Simulation summary

## PbPa₂F₁₁ in Ibam
DFT (r2SCAN) results
protactinium 5f occupation number per atom: 1.5
mean energy of the filled protactinium 5f states measured from the Fermi level: -4.25 eV
fluorine 2p occupation number per atom: 5.4
mean energy of the filled fluorine 2p states measured from the Fermi level: -6.15 eV

## YFeIrSi₂ in I-4m2
DFT (r2SCAN) results
magnitude of the Fe spin magnetic moment with spin-orbit coupling: 1.41 Bohr magnetons

## LiMg2ReH6 in R-3m
r2SCAN shifted to the HSE06 gap results
refractive index at 589 nm (E ⊥ c): 2.46
RI at 589 nm (along c): 2.23

## AgAu₆Sb in Fmmm
DFT (r2SCAN) results
mean atoms-in-molecules (AIM) charge on Ag: 0.25 e
mean atoms-in-molecules (AIM) charge on Au: -0.14 e
mean atoms-in-molecules (AIM) charge on Sb: 0.58 e

## CaAu₂Al₃ in C2/m
DFT (r2SCAN) results
reflection dip wavelength λ_dip: 440 nm
R_min at the reflectivity dip: 52 %

## Cs₂TlNi₂F₇ in I4/mmm
r2SCAN+U results
magnitude of the Ni spin magnetic moment with spin-orbit coupling: 1.74 Bohr magnetons

## Ni₂GeSe₃ in P-3m1
r2SCAN+rVV10 results
largest spin magnetic moment in an atom-centered sphere: 0.99 Bohr magnetons

## TaZnAl in Imma
DFT (r2SCAN) results
shortest Zn–Zn distance: 2.48 angstrom
Zn–Al nearest-neighbor distance: 2.51 angstrom
Ta–Al nearest-neighbor distance: 2.93 angstrom

## AgMg₂GeTe₄ in I-42m
r2SCAN+rVV10 results
average Bader volume per Ag atom: 25.6 Å^3
average Bader volume per Mg atom: 7.7 Å^3
average Bader volume per Ge atom: 23.4 Å^3
average Bader volume per Te atom: 49.5 Å^3

## LaSc₂ in P-3m1
DFT (r2SCAN) results
bandwidth of hyperbolic dispersion: 0.00 eV
average interband dielectric loss factor ε″ over the 800–2500 nm band: 51

## BaAgTaS4 in P21/m
r2SCAN+rVV10 results
bandgap pressure coefficient αP: -65.6 meV/GPa
calculated derivative of the band gap with respect to ln V: 1.72 eV
calculated direct-gap volume deformation potential aV: -0.12 eV
K: 26.2 GPa

## La6RhAl2 in P-62m
DFT (r2SCAN) results
ΔEf: -0.37 eV per atom

## LaPd₆Sb₃ in P1
DFT (r2SCAN) results
La 5d contribution to N(EF) in states per eV per La atom: 0.44
La 4f contribution to N(EF) in states per eV per La atom: 0.067
Pd 4d contribution to N(EF) in states per eV per Pd atom: 0.28
Sb 5s contribution to N(EF) in states per eV per Sb atom: 0.091
Sb 5p contribution to N(EF) in states per eV per Sb atom: 0.50

## MgAl₂TiO₆ in R3
DFT (r2SCAN) results
elastic constant C15: 4.1 GPa

## C₁₆H₁₂FNO₂S in P-1
r2SCAN+rVV10 results
VB1–VB2 splitting: 0.18 eV

## TaW₂Si₆ in C222
DFT (r2SCAN) results
Im ε_inter at ħω = 0.5 eV: 19
Im ε_inter at ħω = 0.75 eV: 16
Im ε_inter at ħω = 1 eV: 10
Im ε_inter at ħω = 1.25 eV: 5.9
Im ε_inter at ħω = 1.5 eV: 12
Im ε_inter at ħω = 2 eV: 21

## MnSbS2Cl in Pnma
r2SCAN+rVV10 results
elastic constant C11: 68.3 GPa
elastic constant C12: 33.5 GPa
elastic constant C13: 24.2 GPa
elastic constant C22: 98.7 GPa
elastic constant C23: 30.8 GPa
elastic constant C33: 57.9 GPa

## LiSrGaP₂ in C2/m
DFT (r2SCAN) results
modulus of the strontium nuclear quadrupole coupling e²Qq/h: 41.5 MHz
max. NQR freq. (Sr): 6.73 MHz
Vzz at the Ga nucleus: -1.72 ×10²¹ V/m²
asymmetry parameter of the electric field gradient at Ga: 0.13
modulus of the gallium nuclear quadrupole coupling e²Qq/h: 7.10 MHz
max. NQR freq. (Ga): 3.56 MHz

## V₅WAl₂ in Pbam
DFT (r2SCAN) results
average Bader volume per V atom: 12.7 Å^3
average Bader volume per W atom: 22.1 Å^3
average Bader volume per Al atom: 13.2 Å^3

## BaSc₄Zn₅ in P4/mmm
DFT (r2SCAN) results
L* (CIELAB colour): 76
CIE 1976 a* coordinate: 1
color parameter b*: -1
chroma (C*ab): 1

## Mg3Al4 in R-3m
DFT (r2SCAN) results
electronic density of states at the Fermi level N(EF): 0.34 per eV per atom

## Na₅CoO₂Te in P4/mmm
r2SCAN shifted to the HSE06 gap results
static index of refraction (electronic only): 1.90
high-frequency dielectric constant: 3.63
RI at 589 nm: 2.02
optical anisotropy Δn in the long-wavelength limit: 0.065
double refraction for 589 nm light: 0.137
direct absorption edge (α = 1 μm⁻¹): 2.59 eV

## elpasolite Cs₂LiEuCl₆
r2SCAN+rVV10 results
asymmetry parameter of the electric field gradient at Cl: 0.17
modulus of the chlorine nuclear quadrupole coupling e²Qq/h: 8.36 MHz
max. NQR freq. (Cl): 4.20 MHz

## Ca3YB24 in Cmmm
DFT (r2SCAN) results
mean atoms-in-molecules (AIM) charge on Ca: 1.55 e
mean atoms-in-molecules (AIM) charge on Y: 2.02 e
mean atoms-in-molecules (AIM) charge on B: -0.28 e

## Ba2RhPd3In4 in P-4m2
DFT (r2SCAN) results
real dielectric function ε1(633 nm): -8.3
ε2 at 633 nm: 11

## lithium tartrate in Cc
r2SCAN+rVV10 results
average electron effective mass: 4.30 m₀

## Li₃SbO₃ in I-43m
DFT (r2SCAN) results
bandgap pressure coefficient αP: -1.3 meV/GPa
calculated derivative of the band gap with respect to ln V: 0.08 eV
calculated direct-gap volume deformation potential aV: -0.10 eV
K: 59.0 GPa

## Na₄TcN₃ in Cc
DFT (r2SCAN) results
technetium 4d occupation number per atom: 4.9
band center ε_4d − E_VBM of occupied Tc states: -3.35 eV
nitrogen 2p occupation number per atom: 4.2
band center ε_2p − E_VBM of occupied N states: -2.27 eV

## ScPd₂Zn in Fm-3m
DFT (r2SCAN) results
reflection dip wavelength λ_dip: 460 nm
R_min at the reflectivity dip: 34 %

## Ba2FeInO5 in Imma
r2SCAN+U results
G: 50.8 GPa
Young's modulus (Y): 132 GPa
Poisson's ratio ν: 0.30
crystallographic density Dx: 6.10 g/cm3
K: 107 GPa
universal anisotropic index: 0.13

## Pd5AuTe in P4/mmm
DFT (r2SCAN) results
Vzz at the Te nucleus: -3.91 ×10²¹ V/m²
asymmetry parameter of the electric field gradient at Te: 0.00

## Sr₂NpTiO₆ in C2/m, Mössbauer hyperfine parameters of 237Np
DFT (r2SCAN) results
Np isomer shift relative to NpAl₂: -13 mm/s